We ran r²SCAN on ZnO (P63mc) with Hf on 2.08% of the Zn sites (8.8×10²⁰ cm⁻³) (periodic array of neutral dopants, at the undoped r2SCAN lattice, no spin-orbit coupling) (remark: the same calculation in HSE06 missed its lab check) and found that its optical band gap widening of the undoped host with the same number of electrons in the rigid-band model is 1.648 eV, its optical effective mass for the same electron doping modeled by a rigid Fermi-level shift in the undoped host is 0.523 m_0 and its unscreened plasma energy Ep for an equal density of conduction electrons in the frozen band structure of the undoped crystal is 2.16 eV.
When InGaZnO4 (R3m) with Ti on 11.1% of the Ga sites (1.4×10²¹ cm⁻³) (crystal with Ga and Zn in separate layers, periodic array of neutral dopants, at the undoped r2SCAN lattice, no spin-orbit coupling) is calculated with HSE06 on r2SCAN geometries (remark: this method missed its lab check), the optical band gap widening of the undoped host with the same number of electrons in the rigid-band model is 1.341 eV, the optical effective mass for the same electron doping modeled by a rigid Fermi-level shift in the undoped host is 0.455 m_0 and the unscreened plasma energy Ep for an equal density of conduction electrons in the frozen band structure of the undoped crystal is 2.03 eV.